Simulation summary

Task: estimate the r²SCAN result for Ga5Fe3O12 in P-6m2, hexagonal.
Answer: G-modulus 71 GPa and Young's modulus 191 GPa

Q: What does r²SCAN give for La12CoNi6 in Im-3?
A: The bulk modulus is 36 GPa.

Q: What does r2SCAN+rVV10 give for Sn5Nb2O6 in P-1 (no spin)?
A: The heat of formation is -1.7 eV atom⁻¹.

Q: What does r²SCAN give for Ba2Cu2Se3 in Cm?
A: The heat of formation is -1.4 eV atom⁻¹.

Q: What does r²SCAN give for Rh4BaSi4 in I4/m, tetragonal?
A: The bulk modulus is 136 GPa.

Q: What does r²SCAN give for VScYN3 in P3m1, trigonal?
A: The bulk modulus is 203 GPa.

Task: estimate the r²SCAN result for a (101)-oriented Mn2Ba2O5 surface in C2, monoclinic.
Answer: IP 4.1 eV

Task: estimate the HSE06 fit to orders result for VMg4O5 in R-3m, rhombohedral (transition: Néel).
Answer: HSE06 Weiss constant from a fit to ordered spin states -1665 K

Q: What does r²SCAN give for LiNbO3-type ScFeO3?
A: The magnetic moment per atom is 0.0 Bohr magnetons per atom.

Q: What does r²SCAN give for Sn5Co4 in P-3m1, trigonal?
A: The atomic volume is 25 Å3/atom.

Q: What does r²SCAN give for hexagonal CoNiP in P-62m?
A: The atomic volume is 11 Å3/atom.

Task: estimate the r²SCAN result for Cs2FeH8 in I-42m.
Answer: heat of formation -0.2 eV atom⁻¹

Q: What does r²SCAN give for LaMn4Sb12 in Im-3?
A: The maximum local magnetic moment is 3.50 μB, the volume magnetization μ0M is 0.00 T, the absolute spin polarisation at the Fermi level is 0.00 % and the magnetic energy difference ΔE = E_other − EFM (lowest-energy other order) is -35 meV per magnetic atom.

Q: What does r²SCAN give for a (010)-oriented PtIrMn2 surface in Cmmm, orthorhombic?
A: The workfunction is 3.9 eV.

Task: estimate the r²SCAN result for triclinic Al11Mn4.
Answer: magnetic moment per atom 0.1 Bohr magnetons per atom

In the lab, NbBe12 (I4/mmm) shows a band gap of 0 eV (metallic, no gap).
Task: estimate the r²SCAN result for NbBe12 in Cmcm.
Answer: calculated band gap Eg 0.0 eV